Simulation summary

GFN1-xTB (tight binding) predicts that In4GaP4Sb (Imm2) has an average volume per atom of 26.8 Å^3/atom.

hybrid DFT (HSE06) gives HfLu₂O₅ (Cmcm) a computed electronic band gap of 5.75 eV.

PET-MAD-S 1.6 (machine-learned potential) predicts that VMoN2 (Pnnm) has a softest optical mode frequency at q = 0 (negative if unstable) of -225.8 cm⁻¹.

DFT (r2SCAN) predicts that Cd₂PbSe₃ (Imm2) has an average volume per atom of 32.1 Å^3/atom.

hybrid DFT (HSE06) gives ordered Mg₀.₄Hg₀.₂Zn₀.₄Te (R3m) a computed electronic band gap of 1.43 eV.

DFT-PBEsol gives BiAlSr₂O₆ (I4/m) a lattice parameter a of 5.554 Å, a lattice parameter c of 8.090 Å, a D_calc of 6.750 g/cm^3 and an average nearest-neighbor distance ⟨dNN⟩ of 2.068 Å.

DD-r²SCANH predicts that ordered CaAl₁.₅Ga₀.₅Te₄ (Pm) has a computed electronic band gap of 2.01 eV.

MACE-MPA-0 (machine-learned potential) gives ordered Ga₀.₅Al₁.₅NP (P3m1) a softest optical mode frequency at q = 0 (negative if unstable) of 82.41 cm⁻¹.